rev-vdW-DF2//r2SCAN+rVV10 gives the reaction Mo(NtBu)2(NMe2)* + H2 → MoH(NtBu)2* + HNMe2 on O-Mo(NtBu)2(NMe2)* on amorphous HfO<sub>2</sub> (6.7 OH nm⁻²) formed from (tBuN)2(NMe2)2Mo and O-H* by HNMe2 elimination (2.39 nm² cell) (remark: not checked against measurements; one patch of a glass that a learned potential made) an apparent activation energy relative to the separated reactants of 1.29 eV, a ΔE, separated reactants → adsorbed products of 0.02 eV, an overall energy change of reaction from isolated reactants to isolated products of 0.86 eV and a desorption energy of the gaseous by-product of 0.84 eV.
transition-state theory on r2SCAN+rVV10 predicts that the reaction Hf(NMe2)4 → Hf(NMe2)3* + NMe2* (Hf(NMe2)4 = tetrakis(dimethylamido)hafnium) at a full inhibitor layer of benzenethiol (bound by PhSH → C6H5S* + ½ H2; 1.9 per nm²) on Ru (0001), bare (1.57 nm² cell, gas at 10 Pa) (remark: not checked against measurements; an unconfirmed saddle; the inhibitors move aside, over an unknown barrier; the product can fall back, so it assumes a further step that takes 1 s; with estimated vibrations) has a log10(net TOF / s⁻¹) at 150 °C, without competing reactions of -17.7, a log10(net TOF / s⁻¹) at 250 °C, without competing reactions of -18.1 and a log10(net TOF / s⁻¹) at 350 °C, without competing reactions of -18.4.
transition-state theory on r2SCAN+rVV10 gives bis(ethylcyclopentadienyl)ruthenium adsorbed on a full inhibitor layer of octylphosphonic acid (bound by OctPO3H2 + OH* → PC8H18O3* + H2O; 4.1 per nm²), less one molecule per cell, on a-SiO<sub>2</sub> slab with 4.1 surface OH per nm² (1.45 nm² cell) (remark: not checked against measurements; one patch of a glass that a learned potential made; the reference layer relaxed to a lower form; the slab has a lower form; with estimated vibrations) an Arrhenius E<sub>a</sub> for molecular desorption at 250 °C of 0.62 eV, a lg(A/s⁻¹) for desorption of the undissociated molecule, T = 250 °C of 18.2, a log10(k<sub>des</sub>/s⁻¹) for molecular desorption at 150 °C of 10.8 and a log10(k<sub>des</sub>/s⁻¹) for molecular desorption at 250 °C of 12.2.
r2SCAN+rVV10 predicts that the reaction MoOF3* + H2 → MoHOF2* + HF on TiN(111) with a full layer of O in the places of the next N, and H on one O in three, carrying the product of O-H* + MoOF<sub>4</sub> → O-MoOF<sub>3</sub>* + HF (0.93 nm² cell) (remark: the reference surface relaxed to a lower form) has an atoms-in-molecules (AIM) charge of the reacting Mo atom at the transition state of 2.52 e and an atoms-in-molecules (AIM) charge of the reacting F atom at the transition state of -0.70 e.
transition-state theory on optB88-vdW//r2SCAN+rVV10 gives the reaction N-[C6H12BO2]* + HfCl4 → N-HfCl3* + [C6H12BO2]Cl at a full inhibitor layer of pinacolborane (bound by HBpin + H* → BC6H12O2* + H2; 1.7 per nm²) on amorphous Si3N4 with 4.3 NH2 and 4.3 NH per nm² (1.16 nm² cell, gas at 10 Pa) (remark: not checked against measurements; an unconfirmed saddle; its edge-sharing tetrahedra may be unusually reactive; one patch of a glass that a learned potential made; the slab has a lower form; with estimated vibrations) a log10(net TOF / s⁻¹) at 150 °C, without competing reactions of -7.5, a log10(net TOF / s⁻¹) at 250 °C, without competing reactions of -3.6 and a log10(net TOF / s⁻¹) at 350 °C, without competing reactions of -1.9.
r2SCAN+rVV10 gives the reaction SiPh(OMe)3 → SiPh(OMe)2* + OMe* (with one of the surface's OH pulled off it and onto the Si, so that the unit has no bond to the surface; SiPh(OMe)3 = trimethoxy(phenyl)silane) on a-Al<sub>2</sub>O<sub>3</sub> slab with 7.2 surface OH per nm² (2.22 nm² cell) (remark: not checked against measurements; a product has no bond to the surface, and might desorb; one patch of a glass that a learned potential made; the slab has a lower form) a ΔE, separated reactants → adsorbed products of -1.21 eV.
rev-vdW-DF2//r2SCAN+rVV10 predicts that MoCl5 adsorbed on a full inhibitor layer of butanethiol (bound by BuSH → C4H9S* + ½ H2; 6.1 per nm²) on W (110), bare (1.48 nm² cell) (remark: not checked against measurements; the adsorbed precursor is ionized, so this holds only at about one per cell) has an adsorption energy of the intact molecule, negative when bound of -1.31 eV.
optB88-vdW//r2SCAN+rVV10 predicts that the reaction Ru(EtCp)* + H2 → RuH* + EtCpH on amorphous MoO3 with 4.1 OH per nm² (a model of molybdenum's native oxide), carrying the product of O-H* + Ru(EtCp)2 → O-Ru(EtCp)* + EtCpH (1.46 nm² cell) (remark: not checked against measurements; from a constrained structure, not a true saddle; one patch of a glass that a learned potential made) has an apparent activation energy relative to the separated reactants of -0.03 eV.
rev-vdW-DF2//r2SCAN+rVV10 gives the reaction Ta(NtBu)(NMe2)3 → C10H26N4Ta* + H* (by C-H scission; Ta(NtBu)(NMe2)3 = (tert-butylimido)tris(dimethylamido)tantalum) at a full inhibitor layer of aniline (bound by aniline → C6H6N* + ½ H2; 5.4 per nm²), less one molecule per cell, on bare Cu(111) (1.48 nm² cell) (remark: not checked against measurements) an apparent activation energy relative to the separated reactants of 1.47 eV, a surface reaction barrier starting from the adsorbed state of 2.08 eV and a ΔE<sub>TS</sub> = E<sub>TS</sub>(with inhibitor) − E<sub>TS</sub>(without inhibitor), best site on each surface of 1.92 eV.
optB88-vdW//r2SCAN+rVV10 gives H2 adsorbed on hydroxylated monoclinic ZrO2(-111), with 4.5 bridging OH per nm², carrying the product of Ru(acac)2(CO)2 → Ru(acac)(CO)2* + acac* (1.33 nm² cell) (remark: not checked against measurements; the precursor's own reaction is doubtful) an adsorption energy of the intact molecule, negative when bound of -0.12 eV.
RPBE//r2SCAN+rVV10 gives the reaction RuCpEt(CO)2 → C9H9O2Ru* + H* (by C-H scission; RuCpEt(CO)2 = dicarbonyl(cyclopentadienyl)(ethyl)ruthenium) on model Ru native oxide: disordered RuO<sub>2</sub> overlayer on Ru(0001), 3.8 OH per nm² (1.57 nm² cell) (remark: not checked against measurements; its electronic state is in doubt; one patch of a glass that a learned potential made) a ΔE, separated reactants → adsorbed products of 0.03 eV.
transition-state theory on optB88-vdW//r2SCAN+rVV10 gives the reaction MoCl5 → MoCl4* + Cl* at a full inhibitor layer of (dimethylamino)trimethylsilane (bound by SiMe3(NMe2) → SiC3H9* + C2H6N*; 1.1 per nm²), less one molecule per cell, on O-precovered Mo(110) (θ = 0.5 ML, threefold hollows, 2×1 structure) (1.82 nm² cell, gas at 10 Pa) (remark: not checked against measurements; an upper limit; with estimated vibrations) a log10 of the reactive sticking probability at 400 °C of 0.0.